Simulation summary

HSE06 ΔSCF on r2SCAN+rVV10 geometries run on bare (-111) surface of monoclinic ZrO2, C atom (bonded to 3 H and C) of intact adsorbed EtCOOH, 0.75 nm⁻² coverage (remark: not checked against measurements; at best metastable, as a reacted form is lower; a bond of the surface opens) finished: core-level C 1s binding-energy shift (relative to C bonded to 3 H and C in gaseous EtCOOH) = -1.20 eV